Calculated properties

BEEF-vdW predicts that tetragonal Ta2Pd in I4/mmm, tetragonal has a formation energy of -0.2 eV/atom. r²SCAN gives monoclinic VB2F8 in C2/m, monoclinic (remark: doubtful: it includes the strain energy of another functional's geometry) a formation energy of -3.0 eV/atom.